Computed values

B3LYP-D4/C-PCM gives the first transition state in the aqueous cleavage of the Si-Si bond of SiH(SiH3)(OH)-SiH3 (a cluster model of silicon) by water (helped by H3PO4) (3 further explicit waters, etchant at 1 mol/L, associative path; at this point: Si-O forms and H transfer) a Si–Si(leaving group) distance of 2.358 Å, an imaginary frequency (absolute value) of 126 cm⁻¹, an interatomic distance r(Si-O) for the developing bond of 1.991 Å and an angle of the bond being formed to the leaving-group bond of 89 °.

r²SCAN on HSE06 geometries gives a H_i-H_i pair in hexagonal lanthana (charge -1, spin 1/2, about C2 symmetry, nucleus: O with 4 La at 2.30 to 2.43 Å and 2 H at 2.46 to 2.55 Å, 2.46 Å from the atom with the most spin, mean of 2 alike) (remark: this charge is never the stable one; in a test radical the isotropic part was over 25% off the all-electron value) a Fermi contact hyperfine coupling a_iso of ¹⁷O of -14.4 MHz and an anisotropic ¹⁷O hyperfine coupling constant b (A∥ = a + 2b) of -9.55 MHz.

HSE06 on HSE06+D3(BJ) geometries predicts that a Si atom (bonded to 4 O at 1.60 to 1.69 Å; 1.7 Å from the defect's centre; 1.8 Å into the amorphous SiO2 from the interface) at an O dangling bond (backed by one Si) (charge +1; 0.3 Å into the amorphous SiO2 from the interface) in a stack of non-crystalline SiO2 on top of a single MoS2 monolayer (remark: one small model of the interface; atoms move off their sites) has a q_IAO(Si) in the ground state of 1.84 e.

HSE06 on r²SCAN+rVV10 geometries predicts that antipolar Pbca ZrO2 co-doped with 3.12% La on the cation sublattice and 1.56% F on the anion sublattice (zero external stress, random alloy modelled by one Zr31LaO63F SQS) (remark: not checked against measurements) has a calculated energy gap (counting any defect levels) of 5.38 eV.